ordered Sn<sub>0.5</sub>Ge<sub>0.5</sub>F<sub>2</sub> in C222<sub>1</sub>, orthorhombic; PBE (remark: doubtful: it includes the strain energy of another functional's geometry); energy of mixing from SnF2 and GeF2 in the P41212 structure: -0.602 meV/atom